Computed values

NMe3 adsorbed on α-cristobalite SiO2(101) with 4.9 single silanols per nm², molecular adsorption, coverage 0.61 nm⁻²
functional: r²SCAN+rVV10
distortion energy of the surface on adsorption: 0.32 eV
adsorbate deformation energy: 0.02 eV
interaction term of the adsorption energy, with adsorbate and surface in their deformed geometries: -1.21 eV
ΔE_c,nl on adsorption (nonlocal dispersion term): -0.22 eV

MoCl5 adsorbed on Mo(110)-(2×1)-O with 0.5 ML O in threefold hollows, molecular adsorption, coverage 0.89 nm⁻²
functional: r²SCAN+rVV10
remark: partly dissociated, with a bond stretched by over 18%; at best metastable, as a reacted form is lower in r2SCAN+rVV10
distortion energy of the surface on adsorption: 0.16 eV
adsorbate deformation energy: 0.70 eV
interaction term of the adsorption energy, with adsorbate and surface in their deformed geometries: -3.37 eV
ΔE_c,nl on adsorption (nonlocal dispersion term): -0.62 eV
change in zero-point energy upon adsorption: 0.01 eV
top harmonic vibrational wavenumber of the adsorbate: 432 cm⁻¹

SiMe2(NMe2)2 adsorbed on fluorinated monoclinic HfO2(-111), with 18.3 F per nm², molecular adsorption, coverage 0.76 nm⁻²
functional: r²SCAN+rVV10
remark: the surface is metastable, as it has a lower form; a bond of the surface opens
distortion energy of the surface on adsorption: 2.47 eV
adsorbate deformation energy: 0.76 eV
interaction term of the adsorption energy, with adsorbate and surface in their deformed geometries: -5.05 eV
ΔE_c,nl on adsorption (nonlocal dispersion term): -0.37 eV

SiBr4/H(1 ML, fcc)/Ru(0001), molecular adsorption, coverage 0.99 nm⁻²
functional: r²SCAN+rVV10
distortion energy of the surface on adsorption: 0.00 eV
adsorbate deformation energy: 0.00 eV
interaction term of the adsorption energy, with adsorbate and surface in their deformed geometries: -0.53 eV
ΔE_c,nl on adsorption (nonlocal dispersion term): -0.43 eV
change in zero-point energy upon adsorption: 0.01 eV
top harmonic vibrational wavenumber of the adsorbate: 491 cm⁻¹

ZnEt2 adsorbed on bare Si0.5Ge0.5(100), with buckled dimers (p(2×2)), coverage 0.82 per nm², intact
functional: r²SCAN+rVV10
remark: one random arrangement of the alloy; at best metastable, as a reacted form is lower in r2SCAN+rVV10
distortion energy of the surface on adsorption: 0.03 eV
adsorbate deformation energy: 0.06 eV
interaction term of the adsorption energy, with adsorbate and surface in their deformed geometries: -0.92 eV
ΔE_c,nl on adsorption (nonlocal dispersion term): -0.43 eV

trisilylamine adsorbed on Si(100)-(2×1), with one NH2 and one H on each dimer, and every NH2 on the same side of the row, molecular adsorption, coverage 0.85 nm⁻²
functional: r²SCAN+rVV10
distortion energy of the surface on adsorption: 0.09 eV
adsorbate deformation energy: 0.06 eV
interaction term of the adsorption energy, with adsorbate and surface in their deformed geometries: -0.66 eV
ΔE_c,nl on adsorption (nonlocal dispersion term): -0.37 eV

HfCp(NMe2)3 adsorbed on bare θ-TaN(0001), ending in Ta, molecular adsorption, coverage 1.12 nm⁻²
functional: r²SCAN+rVV10
remark: the surface is metastable, as it has a lower form
distortion energy of the surface on adsorption: 0.31 eV
adsorbate deformation energy: 2.29 eV
interaction term of the adsorption energy, with adsorbate and surface in their deformed geometries: -6.21 eV
ΔE_c,nl on adsorption (nonlocal dispersion term): -1.50 eV

SiCl4 adsorption complex on O-terminated TiN(111), with the O overlayer continuing the N sublattice at 1 ML and one third of its atoms bonded to H, molecular adsorption, coverage 1.08 nm⁻²
functional: r²SCAN+rVV10
remark: an idealized termination
distortion energy of the surface on adsorption: 0.00 eV
adsorbate deformation energy: 0.00 eV
interaction term of the adsorption energy, with adsorbate and surface in their deformed geometries: -0.52 eV
ΔE_c,nl on adsorption (nonlocal dispersion term): -0.36 eV
change in zero-point energy upon adsorption: 0.01 eV
top harmonic vibrational wavenumber of the adsorbate: 610 cm⁻¹

NMe3 adsorbed on diamond(100)-(2×1), with one H on each dimer atom, molecular adsorption, coverage 0.99 nm⁻²
functional: r²SCAN+rVV10
distortion energy of the surface on adsorption: 0.00 eV
adsorbate deformation energy: 0.00 eV
interaction term of the adsorption energy, with adsorbate and surface in their deformed geometries: -0.37 eV
ΔE_c,nl on adsorption (nonlocal dispersion term): -0.27 eV

trisilylamine adsorbed on hydroxylated wurtzite ZnO(10-10), with 3.0 terminal OH, 3.0 bridging OH and 3.0 H2O per nm², molecular adsorption, coverage 0.75 nm⁻²
functional: r²SCAN+rVV10
remark: at best metastable, as a reacted form is lower in r2SCAN+rVV10
distortion energy of the surface on adsorption: 0.02 eV
adsorbate deformation energy: 0.04 eV
interaction term of the adsorption energy, with adsorbate and surface in their deformed geometries: -0.68 eV
ΔE_c,nl on adsorption (nonlocal dispersion term): -0.38 eV

HexSH adsorbed on amorphous Al2O3 with 7.2 OH per nm², molecular adsorption, coverage 0.45 nm⁻²
functional: r²SCAN+rVV10
remark: one small patch, and a learned potential made the glass; the surface is metastable, as it has a lower form
distortion energy of the surface on adsorption: 0.31 eV
adsorbate deformation energy: 0.02 eV
interaction term of the adsorption energy, with adsorbate and surface in their deformed geometries: -1.42 eV
ΔE_c,nl on adsorption (nonlocal dispersion term): -0.50 eV

MeOH adsorbed on Ge(100)-(2×1), with one H on each dimer atom, molecular adsorption, coverage 0.78 nm⁻²
functional: r²SCAN+rVV10
distortion energy of the surface on adsorption: 0.00 eV
adsorbate deformation energy: 0.00 eV
interaction term of the adsorption energy, with adsorbate and surface in their deformed geometries: -0.31 eV
ΔE_c,nl on adsorption (nonlocal dispersion term): -0.17 eV
change in zero-point energy upon adsorption: 0.02 eV
top harmonic vibrational wavenumber of the adsorbate: 3780 cm⁻¹

PhSH adsorbed on hydroxylated monoclinic ZrO2(-111), with 4.5 bridging OH per nm², coverage 0.75 per nm², intact
functional: r²SCAN+rVV10
remark: at best metastable, as a reacted form is lower in r2SCAN+rVV10
distortion energy of the surface on adsorption: 0.10 eV
adsorbate deformation energy: 0.01 eV
interaction term of the adsorption energy, with adsorbate and surface in their deformed geometries: -1.22 eV
ΔE_c,nl on adsorption (nonlocal dispersion term): -0.47 eV

benzotriazole adsorbed on Ir(111), with a quarter layer of O in fcc hollows (2×2), molecular adsorption, coverage 0.98 nm⁻²
functional: r²SCAN+rVV10
distortion energy of the surface on adsorption: 0.13 eV
adsorbate deformation energy: 0.06 eV
interaction term of the adsorption energy, with adsorbate and surface in their deformed geometries: -2.08 eV
ΔE_c,nl on adsorption (nonlocal dispersion term): -0.47 eV

CdMe2 adsorbed on bare Cu(111), molecular adsorption, coverage 1.14 nm⁻²
functional: r²SCAN+rVV10
remark: at best metastable, as a reacted form is lower in r2SCAN+rVV10
distortion energy of the surface on adsorption: 0.01 eV
adsorbate deformation energy: 0.21 eV
interaction term of the adsorption energy, with adsorbate and surface in their deformed geometries: -1.11 eV
ΔE_c,nl on adsorption (nonlocal dispersion term): -0.42 eV

GaEt3 adsorbed on AlN(0001), with NH2 on three in four of the top Al atoms and NH3 on the rest, molecular adsorption, coverage 1.00 nm⁻²
functional: r²SCAN+rVV10
remark: the slab has an unscreened polarization field
distortion energy of the surface on adsorption: 0.22 eV
adsorbate deformation energy: 0.40 eV
interaction term of the adsorption energy, with adsorbate and surface in their deformed geometries: -1.52 eV
ΔE_c,nl on adsorption (nonlocal dispersion term): -0.55 eV